{"formula": "amorphous SiO2 with 4.1 OH per nm²", "case": "reaction O-H* + RuO4 → O-RuO3(OH)* at a full inhibitor layer of HCOOH (bound by HCOOH + OH* → CHO2* + H2O; 4.1 per nm²), less one molecule per cell,, 1.45 nm² cell, gas at 10 Pa", "xc": "transition-state theory on rev-vdW-DF2//r2SCAN+rVV10", "remark": "not checked against measurements; one patch of a glass that a learned potential made; the product can fall back, so it assumes a further step that takes 1 s; the slab has a lower form; with estimated vibrations", "lg(r_net / s⁻¹) per site, competing pathways excluded, T = 150 °C": -24.9, "lg(r_net / s⁻¹) per site, competing pathways excluded, T = 250 °C": -22.4, "lg(r_net / s⁻¹) per site, competing pathways excluded, T = 350 °C": -20.8}